| Crystal | Symmetry | Method | Result |
|---|---|---|---|
| sodium indium titanium sulfide (Na₂InTiS₄) | P2/m, no. 10 | hybrid DFT (HSE06) | calculated band gap 1.73 eV |
| PdPt2Bi | Imma | DFT (r2SCAN) | reflectance (450 nm) 60 %; reflectance (550 nm) 60 %; reflectance (633 nm) 62 %; reflectance (650 nm) 62 % |
| strontium iridium arsenide (SrIrAs) | I4₁md, no. 109 | DFT (r2SCAN) | quadrupole coupling size (As) 17.7 MHz; highest NQR line (As) 9.63 MHz |
| ZrCuGa | P-6m2 | DFT (r2SCAN) | elastic constant (C11) 247 GPa; elastic constant (C12) 92.1 GPa; elastic constant (C13) 77.4 GPa; elastic constant (C33) 204 GPa; elastic constant (C44) 100 GPa |